Simulation summary

YMg2Au3 (P-3m1, trigonal) was studied in r²SCAN, where its Y-site Vzz equals -2.20 ×10²¹ V/m² and its EFG asymmetry parameter η at the Y site equals 0.00. Within r²SCAN, Rb2PtNpO6 (I4/mmm, tetragonal) is found to have a Fermi-level DOS projected onto Pt 5d orbitals (per eV per Pt atom) of 0.79, a Fermi-level DOS projected onto Np 6d orbitals (per eV per Np atom) of 0.025, a Fermi-level DOS projected onto Np 5f orbitals (per eV per Np atom) of 0.29 and a Fermi-level DOS projected onto O 2p orbitals (per eV per O atom) of 0.18. Within r²SCAN+U, Ba4Bi3FeO12 (Im-3m) is found to have a L* (CIELAB colour) of 52, a color coordinate a* of -1, a CIELAB yellow-blue coordinate b* of -2 and a CIE 1976 a,b chroma of 2. uranium monoarsenide (UAs) (R-3m, rhombohedral) was studied in r²SCAN, where its L* (CIELAB colour) equals 64, its color coordinate a* equals 2, its CIELAB yellow-blue coordinate b* equals -2 and its CIE 1976 a,b chroma equals 2. Y2ZnGa5 (I4mm, tetragonal) was studied in r²SCAN, where its average Bader volume per Y atom equals 15.3 Å³, its average Bader volume per Zn atom equals 18.5 Å³ and its average Bader volume per Ga atom equals 20.5 Å³. C16H14BrNO2 (P21, monoclinic) was studied in r²SCAN+rVV10, where its b-axis hole effective mass equals 27 m_0 and its mh* (2° from a) equals 32 m_0. Na3Np2HfS6 (C2/m) was studied in r²SCAN, where its formation enthalpy equals -1.82 eV per atom. Within r²SCAN+U, CuCo3(PO4)4 (Pm) is found to have a Cu-site Vzz of -18.6 ×10²¹ V/m², an EFG asymmetry parameter η at the Cu site of 0.47, a Cu quadrupolar coupling magnitude of 99.0 MHz and a highest nuclear quadrupole resonance frequency of copper of 51.3 MHz. BaPdO(AsO4) (C2/c, monoclinic) was studied in r²SCAN (remark: Some of its fitted couplings may be false, so none of these values can be relied on), where its mean combined spin moment of each Pd atom and the polarization it induces equals 0.20 μB. Within r²SCAN+rVV10 shifted to the HSE06 gap, C12H16Cl2MnN2O3 (P-1) is found to have a refractive index n (λ → ∞) of 1.67, a high-frequency dielectric constant of 2.78, a RI at 589 nm of 1.69, a birefringence in the long-wavelength limit of 0.160, a Δn(589 nm) of 0.174 and an Abbe number (νd) of 36. Within HSE06, Cs3Cr2I9 (R-3c, rhombohedral) is found to have a computed Eg^dir of 1.88 eV and a computed fundamental gap including spin–orbit effects of 1.75 eV. Within r²SCAN, Ca2TaNbN4 (P2/m, monoclinic) is found to have an average Bader volume per Ca atom of 11.1 Å³, an average Bader volume per Ta atom of 10.7 Å³, an average Bader volume per Nb atom of 11.1 Å³ and an average Bader volume per N atom of 13.1 Å³.